Simulation summary

r²SCAN predicts that Mg5TiRh6 in Cmmm has a volume per atom of 15 Å^3/atom.

r2SCAN+rVV10 predicts that Y8P3Te3S in R-3m has a ħω_p (intraband, unscreened) of 2.40 eV, a lowest principal unscreened plasma frequency of 1.55 eV, a position of the lowest plasmon resonance of 16.17 eV, a solar absorptivity of the opaque material of 58 %, a visible light transmission (VLT) through a 10 nm film of 53 % and a hyperbolic bandwidth of 0.00 eV.

r²SCAN gives FeAgZn2 in R-3m an interband ε2 at 3 eV of 14 and an interband ε2 at 5 eV of 5.0.

r2SCAN+SOC predicts that Mn7Co in Im-3m has a magnetization due to electron spin of 0.59 T.

HSE06 predicts that K2Pa2O5F2 in I4/mmm has a computed min. direct gap of 4.93 eV, a computed Eg (with SOC) of 4.06 eV and a computed direct gap Eg,dir with spin-orbit coupling included of 4.35 eV.

r²SCAN predicts that TiCoRuZn in F-43m has an ε′(633 nm) of 7.3 and an imaginary dielectric function ε2(633 nm) of 21.

r²SCAN gives La3YPt4 in P-1 a shear elastic modulus of 25.9 GPa, a Young's modulus of 71.0 GPa, a Poisson ratio of 0.37, a volumetric mass density of 10.9 g/cm^3, a bulk modulus B of 93.5 GPa and a universal anisotropy index A^U of 0.57.

r²SCAN predicts that Ta4Nb4W in I4/mmm has a ΔHf of 0.0 eV atom⁻¹.

r²SCAN gives NbAsO4 in Pna21 a ΔHf of -2.2 eV atom⁻¹.

r2SCAN+rVV10 gives PmPuBr5 in P21/m a volume per atom of 31 Å^3/atom.

r²SCAN gives LiYHfS4 in Imma an electric field gradient (EFG) Vzz at hafnium nuclei of -8.39 ×10²¹ V/m², a Hf quadrupolar asymmetry parameter ηQ of 0.05, a modulus of the hafnium nuclear quadrupole coupling e²Qq/h of 684 MHz and a highest pure quadrupole resonance frequency of hafnium of 147 MHz.

r2SCAN+SOC predicts that Cs4HgP2S8 in P-1 has a SOC-induced valence-band spin splitting of 0.00 meV, a spin-splitting coefficient αVB of 0.00 eV Å, a conduction-band spin splitting Δc of 0.00 meV and a conduction-band spin-splitting constant α of 0.00 eV Å.

r2SCAN+U gives Hg2CrPaO6 in R-3 a modulus of the oxygen nuclear quadrupole coupling e²Qq/h of 3.38 MHz and a highest pure quadrupole resonance frequency of oxygen of 0.944 MHz.

r²SCAN gives Pt2Cu5 in C2/m a ħω_p (intraband, unscreened) of 5.71 eV, a lowest principal unscreened plasma frequency of 5.47 eV, a plasmonic figure of merit −ε′/ε″ at 633 nm of 0.54, a solar absorptivity of the opaque material of 32 %, a visible light transmission (VLT) through a 10 nm film of 26 % and a hyperbolic bandwidth of 0.00 eV.

r²SCAN predicts that HgAl4O7 in C2/c has an average Hg Bader charge of 1.14 e, an average Al Bader charge of 2.57 e and an average O Bader charge of -1.63 e.

r2SCAN+U+rVV10 gives CsKCo2Br6 in C2/c a Bader volume averaged over Cs sites of 39.6 Å^3, a Bader volume averaged over K sites of 21.2 Å^3, a Bader volume averaged over Co sites of 14.3 Å^3 and a Bader volume averaged over Br sites of 42.3 Å^3.

r2SCAN+rVV10 gives Sn5Se6 in C2/m a bulk-to-shear modulus ratio of 2.09, a longitudinal speed of sound of 3.53 km/s, a shear sound velocity of 1.91 km/s, an average sound velocity of 2.13 km/s, a Debye characteristic temperature of 211 K and a minimal lattice thermal conductivity (k_min) of 0.45 W/m-K.

r2SCAN+rVV10 predicts that La4RuN in C2/m has a La 5d projected DOS at the Fermi level (states/eV per La atom) of 0.68, a La 4f projected DOS at the Fermi level (states/eV per La atom) of 0.073, a Ru 4d projected DOS at the Fermi level (states/eV per Ru atom) of 0.24 and a N 2p projected DOS at the Fermi level (states/eV per N atom) of 0.10.

r2SCAN shifted to the HSE06 gap gives Na3MnCr2S6 in C2/m a computed absorption threshold measured from the band-gap energy of 0.12 eV, a lowest photon energy with direct absorption coefficient α_dir ≥ 10 μm⁻¹ of 2.26 eV, a direct optical absorption coefficient α at λ = 589 nm of 8.1 per μm and an ideal PCE at 0.5 μm absorber thickness (direct transitions only) of 20.6 %.

r2SCAN+rVV10 gives RhGe2Te2Se2 in C2/m an elastic stiffness constant C46 of -6.7 GPa.

r²SCAN gives TiNiAuAl in F-43m a reflectance dip wavelength of 690 nm and a reflectivity at the dip of 41 %.

r²SCAN predicts that Ni9CuAl2 in P4/mmm has a magnetization of 0.34 T and a spin polarization at EF of -59 %.

r²SCAN gives YInSn in Cmcm a ħω_p (intraband, unscreened) of 4.85 eV, a lowest principal unscreened plasma frequency of 4.01 eV, a position of the lowest plasmon resonance of 13.03 eV, a plasmonic figure of merit −ε′/ε″ at 633 nm of 0.28, a solar absorptivity of the opaque material of 36 % and a visible light transmission (VLT) through a 10 nm film of 23 %.

r²SCAN gives Ba2TmAg5S6 in C2/m a ΔE(VB1–VB2) of 0.33 eV.

r²SCAN predicts that MnFe6B2 in Immm has a product of resistivity and electron mean free path along the least favourable axis of 23.8 ×10⁻¹⁶ Ω m² and a transport spin polarization of 44 %.

r2SCAN+rVV10 predicts that MnSnSe3 in P21/m has a bulk modulus B0 of 37 GPa.

r2SCAN+rVV10 gives C20H10F8O4 in P-1 a DOS effective mass md* of the conduction band of 4.1 m_e, a Nc at 300 K of 2.1e+20 per cm³, an E_CB2 − E_CB1 of 1.57 eV, a valence-band hole effective mass of 3.4 m_e, an effective hole mass for density of states calculations of 4.3 m_e and a valence band effective density of states Nv at 300 K of 2.2e+20 per cm³.

r²SCAN gives Mg5Zr in P-1 an electric field gradient (EFG) Vzz at zirconium nuclei of 4.62 ×10²¹ V/m², a Zr quadrupolar asymmetry parameter ηQ of 0.26, a modulus of the zirconium nuclear quadrupole coupling e²Qq/h of 19.7 MHz and a highest pure quadrupole resonance frequency of zirconium of 5.82 MHz.

r²SCAN gives Ba6Zn5In in Cmmm a plasma frequency of 3.54 eV, a square root of the mean-square Fermi velocity of 5.16 ×10⁵ m/s, an electrical resistivity times electron MFP of 21.3 ×10⁻¹⁶ Ω m², a lowest Drude plasma frequency of 3.13 eV, a maximum plasma frequency of 3.81 eV and a product of resistivity and electron mean free path along the most favourable axis of 18.5 ×10⁻¹⁶ Ω m².

r2SCAN+rVV10 gives C38H38O4 in P-1 a ΔE(VB1–VB2) of 0.07 eV.

r²SCAN predicts that CoPt2 in P-3m1 has an average imaginary part of the interband relative permittivity (800–2500 nm) of 52.

r2SCAN+rVV10 predicts that RbCaAlS3 in Cmcm has a ΔE(VB1–VB2) of 0.00 eV.